Computed values

| Formula | Case | Functional | Remark | log10 of the net rate per site in s⁻¹ at 150 °C, ignoring competing reactions | log10 of the net rate per site in s⁻¹ at 250 °C, ignoring competing reactions | log10 of the net rate per site in s⁻¹ at 350 °C, ignoring competing reactions |
|---|---|---|---|---|---|---|
| methylated amorphous SiO₂ as a model for SiOCH, with 2.8 Si–CH₃ nm⁻² and 1.4 OH nm⁻² | reaction [C4H9O3P]H* + Hf(NMe2)4 → [C4H9O3P]Hf(NMe2)3* + HNMe2 (Hf(NMe2)4 = tetrakis(dimethylamido)hafnium) at a full inhibitor layer of butylphosphonic acid (bound by BuPO3H2 + OH* → PC4H10O3* + H2O; 0.7 per nm²), 1.45 nm² supercell, gas pressure 10 Pa | transition-state theory on optB88-vdW//r²SCAN+rVV10 | not checked against measurements; from a constrained structure, not a true saddle; one patch of a glass that a learned potential made; the slab may have a lower form; with estimated vibrations | 4.1 | 4.1 | 3.9 |